Computed values

DFT-r2SCAN run on Ta3Ag (space group C2/m), (001) surface plane finished: surface energy = 1.1 J/m²
r2SCAN+U+rVV10 run on K4W3Mo3O20 (space group P21/m) finished: bulk modulus = 34 GPa
r2SCAN+rVV10 run on Ag2GeSeS2 (space group Cmc21), (100) surface plane finished: semilocal electron affinity = 4.84 eV, semilocal ionisation energy = 5.63 eV
PET-MAD corrected by r2SCAN+U, by classical dynamics run on LaBiO3 (space group C2/m), element: O, temperature: 1200, vacancies: 2 finished: log10 of O's tracer diffusion coefficient (or its upper limit) at 1200 K with 2% of its sites empty, in dynamics under a potential corrected by DFT = -5.33 cm²/s, log ionic conductivity of O (or its upper limit) at 1200 K with 2% of its sites empty = -0.04 log₁₀ of S/cm, activation energy of O's diffusion with 2% of its sites empty, in dynamics under a potential corrected by DFT = 0.51 eV